Computed values

At the r2SCAN+U+rVV10 level, GdCrI6 in C2 shows a quadrupole coupling size (Cr) of 2.05 MHz and a highest NQR line (Cr) of 1.05 MHz.
At the r2SCAN+rVV10 level, HoSI in Pmmn shows a quadrupole coupling size (I) of 189 MHz and a highest NQR line (I) of 56.5 MHz.